DFT results

AlNi₂Sb(100) slab [Pmn2₁, No. 31], 5.8 Å slab
functional: DFT (PBE)
mean distance to the nearest neighbour: 2.455 Å
distance between the film's outermost nuclei: 4.460 Å
shortest distance between two atoms: 2.399 Å

ordered NiGe₀.₅Si₀.₅(001) slab [P2₁, No. 4], 4.7 Å slab
functional: DFT (PBE)
mean distance to the nearest neighbour: 2.356 Å
distance between the film's outermost nuclei: 3.303 Å
shortest distance between two atoms: 2.289 Å

Mg3La [Fm-3m], (110) surface, 5.3 Å film
functional: DFT (PBEsol)
mean distance to the nearest neighbour: 3.199 Å
distance between the film's outermost nuclei: 3.504 Å
shortest distance between two atoms: 3.175 Å

niobium metal(001) slab, 13.2 Å slab
functional: DFT (PBE)
mean distance to the nearest neighbour: 2.791 Å
distance between the film's outermost nuclei: 11.15 Å
shortest distance between two atoms: 2.742 Å

CuInSTe(11-20) slab [R3m, No. 160], 8.4 Å slab
functional: DFT (PBEsol)
mean distance to the nearest neighbour: 2.399 Å
distance between the film's outermost nuclei: 7.316 Å
shortest distance between two atoms: 2.222 Å

ordered Ga₀.₅Al₀.₅As₀.₅Sb₀.₅(11-20) slab [R3m, No. 160], 10.6 Å slab
functional: DFT (PBE)
mean distance to the nearest neighbour: 2.525 Å
distance between the film's outermost nuclei: 9.294 Å
shortest distance between two atoms: 2.459 Å

Al₂N₅Sc₂Y(100) slab [C2/m, No. 12], 4.6 Å slab
functional: DFT (PBE)
mean distance to the nearest neighbour: 1.915 Å
distance between the film's outermost nuclei: 3.390 Å
shortest distance between two atoms: 1.806 Å

Pb2Si3C5 [C2], (100) surface, 11.2 Å film
functional: DFT (PBE)
mean distance to the nearest neighbour: 1.920 Å
distance between the film's outermost nuclei: 11.94 Å
shortest distance between two atoms: 1.566 Å

KCuMnS2 [I-4m2], (100) surface, 5.8 Å film
functional: DFT (PBEsol)
mean distance to the nearest neighbour: 2.419 Å
distance between the film's outermost nuclei: 4.351 Å
shortest distance between two atoms: 2.172 Å

ordered Ta₀.₅Nb₀.₅SSe [C2/m, No. 12], two-dimensional (2D) nanosheet, 1L
functional: PBE+D3(BJ)
mean distance to the nearest neighbour: 2.510 Å
height between the outermost atoms: 3.429 Å
lattice constant a: 3.397 Å
lattice constant b: 5.870 Å

MoSi2-type AlCr₂(100) slab, 8.9 Å slab
functional: DFT (PBE)
remark: doubtful
mean distance to the nearest neighbour: 2.355 Å
distance between the film's outermost nuclei: 7.799 Å
shortest distance between two atoms: 2.186 Å

YZrCl2 [R3m], sheet, 1 layer
functional: PBE+D3(BJ)
mean distance to the nearest neighbour: 2.692 Å
height between the outermost atoms: 6.102 Å
lattice constant a: 3.535 Å